Simulation summary

With r2SCAN, we obtain for monoclinic Ba2(O2)F2 (No. 12) a field gradient Vzz (Ba) of 2.21 ×10²¹ V/m², a field gradient's asymmetry (Ba) of 0.99, a quadrupole coupling size (Ba) of 12.6 MHz, a highest NQR line (Ba) of 7.26 MHz, a field gradient Vzz (O) of 29.0 ×10²¹ V/m² and a field gradient's asymmetry (O) of 0.01.
With r2SCAN, we obtain for hexagonal Hf3Mn3Ge2Si (No. 189) a states at the Fermi level per eV per atom of its element (Hf 5d) of 0.47, a states at the Fermi level per eV per atom of its element (Mn 3d) of 0.37, a states at the Fermi level per eV per atom of its element (Ge 4s) of 0.006, a states at the Fermi level per eV per atom of its element (Ge 4p) of 0.095 and a states at the Fermi level per eV per atom of its element (Si 3p) of 0.36.
Calculations on tetragonal ScTiCu4ZnGa (No. 123) with r2SCAN yield an electrons per atom (filled shells, Zn 3d) of 10, a band centre from the Fermi level (filled shells, Zn 3d) of -7.34 eV, an electrons per atom (filled shells, Ga 4s) of 1.3, a band centre from the Fermi level (filled shells, Ga 4s) of -7.02 eV, an electrons per atom (filled shells, Ga 4p) of 3.0 and a band centre from the Fermi level (filled shells, Ga 4p) of -3.08 eV.
With r2SCAN, we obtain for Sc2MgRh4In (R-3m) a formation energy of -0.89 eV/atom.
With r²SCAN+rVV10, we obtain for monoclinic Ta3Pd3Te14 (No. 11) a volume of 27.4 Å³/atom.
With r2SCAN, we obtain for trigonal KNbMoO6 (No. 143) an electrons per atom (filled shells, O 2p) of 4.8 and a band centre from the valence band top (filled shells, O 2p) of -1.74 eV.
With r2SCAN, we obtain for orthorhombic Ca2MnRh2 (No. 71) a field gradient Vzz (Ca) of -2.87 ×10²¹ V/m², a field gradient's asymmetry (Ca) of 0.37, a quadrupole coupling size (Ca) of 2.83 MHz, a highest NQR line (Ca) of 0.599 MHz, a field gradient Vzz (Mn) of 8.34 ×10²¹ V/m² and a field gradient's asymmetry (Mn) of 0.50.
Calculations on orthorhombic PbYb2S4 (No. 62) with r²SCAN+rVV10 yield a mean Bader basin volume (Pb) of 26.2 Å³, a mean Bader basin volume (Yb) of 15.4 Å³ and a mean Bader basin volume (S) of 28.2 Å³.